r2SCAN run on C (Fd-3m), Cu migration by the interstitial mechanism, path: the lowest for long-range travel, charge 0 finished: migration barrier Em = 0.21 eV
r2SCAN run on interstitial H at the Σ11 (113)[1-10] symmetric tilt grain boundary in L12 Al3Sc, one solute per 1.11 nm² of boundary area (remark: not checked against measurements) finished: segregation energy for the energetically preferred site, interstitial solute in bulk Al₃Sc as reference (negative = stable segregation) = -0.81 eV
CCSD(T)//ωB97X-D3(BJ) run on fragmentation of a free AsF molecule into the As⁻ anion and atomic fluorine upon electron capture (remark: not checked against measurements) finished: thermochemical onset at 0 K = 3.39 eV
r²SCAN+rVV10//rev-vdW-DF2 run on Si-terminated IrSi(011) with adsorbed cyclo[C(CH₂CH₃)(SiH₃)CHCHCHCH] (axes b < a < c) (remark: the same calculation in rev-vdW-DF2 missed its lab check on binding energies) finished: adsorption Gibbs free energy ΔG_ads(T, p) at T = 200 °C and p = 10 Pa, harmonic approximation = -0.63 eV, adsorption Gibbs free energy ΔG_ads(T, p) at T = 300 °C and p = 10 Pa, harmonic approximation = -0.32 eV, adsorption Gibbs free energy ΔG_ads(T, p) at T = 400 °C and p = 10 Pa, harmonic approximation = -0.02 eV
RPBE//r²SCAN+rVV10 run on amorphous Al₂O₃ with 7.2 F/nm², reaction Al(C2H5)2* + F* + C2H6(g) → Al(C2H5)3* + HF(g) at a top Al atom (originally bonded to 2 O and 2 F), surface area of 1.11 nm² per cell (remark: not checked against measurements; a state may be metastable; one patch of a glass that a learned potential made; the surface is metastable, as it has a lower form) finished: energy change on ligand uptake = 3.45 eV
ωB97X-D3(BJ) run on gaseous SnH2(CF3)⁺, singlet, cation of: dihydrido(trifluoromethyl)tin finished: Hirshfeld charge of the tin atom = 0.92 e, net charge on each H atom from Hirshfeld population analysis = 0.02 e, CF3 Hirshfeld charge = 0.05 e
HSE06 on r²SCAN geometries run on amorphous 4:2:3 indium-gallium-zinc oxide, O atom (bonded to 1 Ga and 3 Zn at 1.86 to 2.22 Å), defect-free, melt-quenched sample 2 (remark: such values missed their lab check; a learned potential made the glass) finished: ¹⁷O quadrupolar coupling constant C_Q = 3.47 MHz
ωB97X-D3(BJ) run on gaseous BrCl, name: bromine monochloride finished: R_Br–Cl = 2.129 Å
r²SCAN-D4//ωB97X-D3(BJ) run on gas-phase dissociation AlBr3(py) → AlBr3 + pyridine, py: pyridine (remark: not checked against measurements) finished: bond strength (BDE, 0 K) = 1.72 eV
optB88-vdW//rev-vdW-DF2 run on CH₃N(CH₂)CHCN(CH₃)CH₃(ads) → CH₃N(CH)CHCN(CH₃)CH₃(ads) + H(ads) on the Co(0001) surface (remark: the same calculation in rev-vdW-DF2 missed its lab check) finished: intrinsic activation energy of the surface step, from the adsorbed reactant = 0.58 eV
RPBE + harmonic transition-state theory on rescaled r²SCAN geometries and vibrations run on V (Im-3m), N migration by the interstitial mechanism (remark: the same calculation in r2SCAN missed its lab check on diffusivities; run without spin, though r2SCAN would give the crystal moments) finished: log10 diffusivity (m²/s, T = 100 °C) = -25.4, log10 diffusivity (m²/s, T = 400 °C) = -17.0, log10 diffusivity (m²/s, T = 800 °C) = -13.2, effective activation energy of diffusivity, −kB d(ln D)/d(1/T), at 400 °C = 1.39 eV, base-10 logarithm of the Arrhenius prefactor for diffusion in m²/s at 400 °C = -6.6
DD-RSH-CAM run on beta-Ga₂O₃ (#12), C_O defect, 4i Wyckoff site, 3 Ga neighbours, mean distance 1.87 Å finished: C–Ga nearest-neighbour bond length for charge -1 = 1.88 Å, Δr(C) from the lattice site, q = -1 = 0.09 Å
a collision-limit estimate on CCSD(T)//PBE0-D3(BJ) run on gas-phase reaction Sb(NEtMe)3 → Sb(NEtMe)2 + NEtMe (remark: not checked against measurements) finished: maximum possible log10 k∞ at 200 °C, k∞ in s⁻¹ = -5.0, maximum possible log10 k∞ at 300 °C, k∞ in s⁻¹ = -0.5, maximum possible log10 k∞ at 400 °C, k∞ in s⁻¹ = 2.7
LAK on r²SCAN geometries run on amorphous InGaZnO4 of low density (5.53 g/cm³), O atom (bonded to 1 In, 1 Ga and 1 Zn; 2.71 Å from the defect) at an O vacancy (charge 0; the missing O was bonded to 1 In, 2 Ga and 1 Zn; nearest metals Zn at 1.5 Å, Ga at 1.7 Å, Ga at 2.3 Å, In at 2.4 Å and Ga at 3.7 Å) (remark: such values missed their lab check; a learned potential made the glass) finished: ¹⁷O quadrupolar coupling constant C_Q = 3.99 MHz
harmonic transition-state theory on optB88-vdW//rev-vdW-DF2 run on reaction Ir(acac)3* + O* → Ir(CH3C(O)CC(CH3)O)(acac)2* + OH* on Ir(111) precovered with 5.0 O per nm², 1.61 nm² cell, acac: acetylacetonate (remark: the same calculation in rev-vdW-DF2 missed its lab check on clean surfaces' barriers; the barrier may be too high, as the path starts above the reactants' lowest state; may be too fast, as any rise to the separated fragments isn't counted) finished: log10 of the site-normalized forward rate constant in s⁻¹ at unit coverages, 200 °C = 5.9, log10 of the site-normalized forward rate constant in s⁻¹ at unit coverages, 300 °C = 7.3, log10 of the site-normalized forward rate constant in s⁻¹ at unit coverages, 400 °C = 8.3
r2SCAN run on amorphous 1:1:4 indium-gallium-zinc oxide, O atom (bonded to 1 In, 1 Ga and 2 Zn; 3.86 Å from the defect) at interstitial H (charge -1; as a hydroxyl; nearest metals In at 2.5 Å, Zn at 2.7 Å, Zn at 2.7 Å, Zn at 2.7 Å and Zn at 2.7 Å) (remark: not checked against measurements; a learned potential made the glass; metals trap two of the electrons, and in HSE06 such forms are almost never as stable as charge +1; includes a lasting rearrangement of the glass; without the cell's charged background, about 0.2 eV higher per unit of positive charge; with the core hole its sign may differ) finished: O 1s binding energy shift without final-state effects, relative to the O average in the defect-free film = 0.12 eV, O 1s binding energy shift in the initial-state approximation, relative to the same atom without the defect = 0.04 eV
HSE06 on r²SCAN geometries run on amorphous 5:1:3 indium-gallium-zinc oxide, O atom (bonded to 2 In and 1 Ga at 1.87 to 2.23 Å), defect-free, melt-quenched sample 1 (remark: such values missed their lab check; a learned potential made the glass) finished: ¹⁷O quadrupolar coupling constant C_Q = 3.83 MHz
ωB97X-D3(BJ) run on transition state of the gas-phase oxidative addition Rh(acac) + Si2H6 → Rh(SiH3)2(acac), singlet path, step 2 of 2; acac: acetylacetonate finished: imag. freq. (abs. value) = 88 cm^-1, Rh–H bond length (additional bond between the reactants) = 1.68 Å, Mayer bond index of the additional Rh–H bond joining the two reactants = 0.45, Hirshfeld partial charge summed over the first reactant's atoms = -0.01 e
HSE06 run on 4H-SiC (#186), F_C–N_C, energetically preferred configuration in each charge state (remark: the pair may not be bound; not checked against measurements) finished: ΔEf (q = +2, EF = E_VBM) at a hydrostatic volume change ΔV/V0 = -1.5% = 33 meV, ΔEf (q = +2, EF = E_VBM) at a hydrostatic volume change ΔV/V0 = +1.5% = -36 meV, ΔE_form (-2% biaxial strain, (001) plane, q = +2, EF at VBM) = 40 meV, ΔE_form (+2% biaxial strain, (001) plane, q = +2, EF at VBM) = 139 meV, formation energy at -1% strain under [100] uniaxial stress relative to the unstrained crystal, charge state +2, energetically most favourable orientation, Fermi level at the valence band maximum = -5 meV, formation energy at +1% strain under [100] uniaxial stress relative to the unstrained crystal, charge state +2, energetically most favourable orientation, Fermi level at the valence band maximum = 3 meV
HSE06-D3//r²SCAN+rVV10 run on Zr(NMe2)4 adsorbed on bare rutile TiO2(110), coverage 0.87 per nm², reacted: split into ZrC6H18N3 (on O and Ti) and C2H6N (on Ti), 1 Zr-N bond opened (remark: not checked against measurements; depends on the slab's thickness; other products may be lower) finished: reactive chemisorption energy, gas-phase reference (negative = exothermic) = -4.54 eV
transition-state theory with Eckart tunneling on PW6B95-D3(BJ)//ωB97X-D3(BJ) run on SiCl(CH₃)₃ + Si₂H₆ → SiHCl(CH₃)₂ + CH₃SiH₂SiH₃ (gas-phase ligand exchange) (remark: not checked against measurements) finished: log₁₀[k∞(100 °C)/(cm³ molec⁻¹ s⁻¹)] = -52.3, log₁₀[k∞(200 °C)/(cm³ molec⁻¹ s⁻¹)] = -44.4, log₁₀[k∞(300 °C)/(cm³ molec⁻¹ s⁻¹)] = -39.2, log₁₀[k∞(400 °C)/(cm³ molec⁻¹ s⁻¹)] = -35.6
PBEsol on r²SCAN geometries run on Pt(111) without adsorbates, one impact of a neutral 4 eV Xe atom, incident axis tilted 45° from the surface normal, two top-layer Pt atoms 0.92 and 1.05 Å off axis, slab T = 0 K, at the time step of largest force on the projectile (remark: not checked against measurements; one trajectory, not a mean) finished: E_pot − E_pot(slab at rest, projectile at ∞) = 1.50 eV
transition-state theory on r²SCAN+rVV10 run on threefold-coordinated (sp²) amorphous BN, reaction B-N + H2 → B-H + H-N of one molecule with one B-N bond, representative scissile bond of 1.44 Å, attacked B center 3-fold coordinated by N, departing N 3-fold by B, angled 110° and 119° from that bond (remark: not checked against measurements; the glass is a bond-switching model; other bonds change too; no tunnelling or back reaction) finished: log10 of the pre-exponential factor in s⁻¹ at 900 °C, including the zero-point contribution = 10.8
PBEsol run on ytterbium-doped wurtzite AlN (8.33% of cation sites), cell relaxed to zero stress, single Al₄₄Yb₄N₄₈ SQS, all units switched together via the layered hexagonal phase (remark: the same calculation in r2SCAN+rVV10 missed its lab check; real films switch at far lower fields) finished: intrinsic coercive field for forward switching, from the steepest slope of the energy path = 24.0 MV/cm, ideal coercive field from the steepest point of the switching energy profile, backward = 23.6 MV/cm
r²SCAN + Boltzmann transport with a constant relaxation time run on YAgSn (#186), crystal structure from r2SCAN (remark: this method missed its lab check on Hall coefficients for a constant mean free path; the mean Hall coefficient's sign depends on the scattering that is assumed; so anisotropic that a polycrystal's value can lie far from the mean) finished: ordinary RH (B ∥ a, B → 0, 295 K) = 43.4 ×10⁻¹⁰ m³/C, 295 K low-field ordinary Hall coefficient (B along c, electrons negative, holes positive) = 70.6 ×10⁻¹⁰ m³/C, 295 K ordinary Hall coeff. (low field, avg. over directions, − for electrons, + for holes) = 52.5 ×10⁻¹⁰ m³/C
r²SCAN+rVV10 run on vitreous GeS₂, reaction S-S + HF → S-F + H-S of one molecule with one S-S bond, at one 2.06 Å bond picked for a low transition state, with the attacked S bonded to 2 S, and the leaving S to 1 S and 1 Ge at an angle of 96° to the bond, with the molecule beside it, before it reacts (remark: a learned potential made the glass) finished: distance of the leaving S from the S under attack = 2.07 Å, internuclear distance r between the attacked sulfur and the fluorine of the attacking molecule = 3.31 Å, d(F_molecule–H_transferred) = 0.94 Å, S···H distance (leaving atom to transferred atom) = 2.41 Å
transition-state theory on rev-vdW-DF2//r²SCAN+rVV10 run on a-Ta₂O₅ slab with 4.7 surface OH per nm², H2 adsorbed on a full inhibitor layer of bis(dimethylamino)dimethylsilane (bound by SiMe2(NMe2)2 + H* → SiC4H12N* + C2H7N; 3.1 per nm²), 10 Pa gas pressure, 1.27 nm² cell (remark: r2SCAN+rVV10 missed its lab check on layers' densities and losses; one patch of a glass that a learned potential made; the slab has a lower form) finished: base-10 logarithm of the equilibrium fractional coverage of the intact adsorbate at 250 °C, without reactions = -6.6
r²SCAN-D4/SMD//B3LYP-D4 run on the aqueous cleavage of the Si-O bond of Si(OH)3-OSiH3 (a cluster model of SiO2) by OH⁻, no further explicit waters, etchant at 1 mol/L, associative path (remark: this method missed its lab check; the change with temperature is unreliable; with so few waters the separated reactants lie too high, so the etchant seems too reactive) finished: log10 of the per-bond transition state theory rate in s⁻¹ at 80 °C in 1 M etchant = 4.4
ωB97X-D3(BJ) run on gaseous Ir(EtCp)(C2H4)2, name: (ethylcyclopentadienyl)bis(ethylene)iridium finished: E_ZPE = 6.879 eV
HSE06 on r²SCAN+rVV10 geometries run on isolated slab with 6 metal-atom layers built from bulk ferroelectric Pca21 ZrO₂ in the (001) orientation, c-axis polarization, 27 Å² cell, 2 H₂O added to each surface, 1 H⁺ relocated from the positively poled to the negatively poled surface (remark: not checked against measurements; sensitive to the arrangement of H; the k-mesh can miss a band edge) finished: electron affinity of the P+ face measured from the bulk EC = 1.31 eV, bulk-referenced electron affinity (negative polarization face) = 0.68 eV
PBEsol run on single Ru adatom on the Cu_0.75Au_0.25 top layer of Cu(100) (remark: the same calculation in r2SCAN+rVV10 missed its lab check on metal adatoms; the adatom is metastable, as it's lower once it enters or rearranges the surface; the added element's arrangement is assumed) finished: energy change on adsorbing an isolated atom on the surface (negative if bound) = -4.322 eV
PBE0-D3(BJ)/SMD//B3LYP-D4 run on Si–Si scission by aqueous N(CH₃)₄⁺/OH⁻ in Si(OH)₃-SiH₃ (Si cluster model), with 3 extra water molecules treated explicitly, 1 mol L⁻¹ preassembled etchant, via an associative pathway (remark: this method missed its lab check; the change with temperature is unreliable) finished: log10(k_Eyring/s⁻¹) per bond at 80 °C with 1 mol/L pre-associated etchant = 4.1